With r2SCAN meta-GGA, we obtain for the As_Te defect (next to 2 Bi and 4 Sb) in a sheet of BiSbTe3 (16.7% As-doped) a work function Φ of 5.21 eV.